First-principles data

Calculations on a neutral single vacancy in rhombohedral In [R-3m] (supercell size: 27 atoms) with r2SCAN yield a mean outward relaxation of the nearest neighbours around the defect of -0.158 angstrom and a largest displacement magnitude among host-lattice atoms of 0.372 angstrom.
Calculations on a neutral Ge monovacancy (site 3 of 5) in trigonal Ge5Si2C [P3m1] (supercell size: 32 atoms) with PBEsol yield a D(E) averaged from about 0.4 eV below to about 0.4 eV above E_F of 0.187 states/eV per atom.
With PBEsol, we obtain for a (100) slab of Pd2CaAs2 (around 9 Å in thickness, indices relative to the ordered structure's axes, outermost As exchanged for P) (remark: doubtful) a D(E) averaged from about 0.2 eV below to about 0.2 eV above E_F of 0.515 states/eV per atom.
Calculations on the fcc Ir(001) surface [Fm-3m] (3.8 Å thick) with MEAM (force field) yield a surface energy γ of 2.91 J/m^2.